compound; symmetry; case; functional; remark; work function [eV]; measured
Sn₂TaS₃Se₃; -; 2D form; r2SCAN; doubtful; 5.47; -
WC-type niobium nitride; -; (11-20) face, film thickness 10.3 Å; LDA; -; 4.33; NbN (phase not stated): work function = 3.92 eV
B2 FeCo; -; (1 1 0) face, film thickness 6.0 Å; PBE; -; 4.83; -
TaSe2; -; sheet; r2SCAN; -; 5.53; -
NiMo; No. 129; (1 0 0) face, film thickness 11.0 Å; PBE; -; 4.09; -
Au₂Mn; No. 139; (0 0 1) face, film thickness 17.2 Å; PBE; -; 4.84; -
MnP-type PdSi; Pnma; (001) surface, 12.2 Å film; PBE; -; 4.57; -
nickel monosilicide; -; (010) slab, ~10 Å thick; PBE; -; 4.88; -
GeGaSbTe₄; -; point defect Al_Ge in a sheet, site fraction 1/4; PBEsol; doubtful; 4.95; -
HfTiS4; -; neutral Ti vacancy in a sheet, 36-atom cell; optB86b-vdW; -; 6.56; -
CdCuS2; P3m1; (11-20) surface, 7.6 Å film; PBEsol; -; 5.72; -
face-centered cubic zirconium; -; (0 0 1) face, film thickness 9.1 Å; LDA; -; 4.12; Zr (phase not stated): work function = 4.12 eV (Richardson plot, bulk metal, thermionic emission)